DFT results

compound & symmetry & system & functional & result \\
\hline
Sn3Te4 & R-3m & Bi substituting for Sn (site 2 of 2), 1 in 12 & r²SCAN+rVV10 & cell length a 4.340 Å; cell parameter along the c axis 41.42 Å; doped-site bond distance d_avg, averaged over the 6 nearest neighbours 3.141 Å; relative change in mean atomic volume 1.068 % \\
In5N2PAs2(11-20) slab & R3m & t_film = 7.9 Å & HSE06 & ionization potential 5.46 eV \\